Simulation summary

formula	symmetry	theory	calculated band gap Eg [eV]	measured
Na6Ag4Mg5Si5O20	Pc	r²SCAN+rVV10	2.40	-
ordered Hf0.5Ti0.5O2	C2/m	HSE06	4.36	Hf0.5Ti0.5O2 (orthorhombic, Pbcn): optical gap 3.42 eV (film, as deposited, indirect allowed transition, XPS Hf:Ti 0.48:0.52, optical absorption)
Sc-Co-Pt-Ga compound ScCoPtGa	F-43m	r²SCAN	0.00	-
ordered In0.25Ga0.75BO3	R32	HSE06	4.46	-
Lu2GeO5	Pnnm	HSE06	5.27	-
Cu3Hg3Be3Al2BTe12	I-4	HSE06	1.29	-
Cu2Mg5NiO8	P4/mmm	r²SCAN+U	0.00	-
La3Bi5O8I4Cl4	P4mm	HSE06	2.18	-
Ba13Hg2Te13 (barium mercury telluride)	I4/mmm	HSE06	1.66	-
SnSi2N4	R-3	HSE06	4.00	-
ordered IrTe1.5Se1.5	Fdd2	r²SCAN+rVV10	0.22	-
Hf6NTe2	P2_1	r²SCAN	0.00	-
Ni12In6TaTe12 (nickel indium tantalum telluride)	P2_1/m	r²SCAN+rVV10	0.00	-
Ba2LuMgH3O3	R3m	HSEsol	4.03	-
ordered Sn1.5Ge0.5O3	R3	HSE06	3.43	-
W-Zn-Ga compound WZn2Ga	P4/mmm	r²SCAN	0.00	-
SrAgCuSiTe4	I-4	DD-RSH-CAM with spin-orbit coupling	1.27	-
Nb3Al2C (niobium aluminum carbide)	P4_132	r²SCAN+rVV10	0.00	-
ordered LiBr0.25Cl0.75	Pm-3m	HSE06	7.29	-
thallium(I) tungstate (Tl2WO4)	P-1	r²SCAN+rVV10	3.33	-
Mg2SnTe3 (magnesium tin telluride)	P6_3/mmc	HSE06 with spin-orbit coupling	0.44	-
CaBiO(PO4)	P2_1/c	HSE06	5.39	-
K2CuVS4 (potassium copper vanadium sulfide)	Fddd	HSE06	1.86	-
K6FeSb5S12	C2	HSE06	1.95	-